tetragonal TbNaO2 in #141, -0.5% (001) biaxial strain | LDA (VWN) | net spin moment: 1.5 μ_B/atom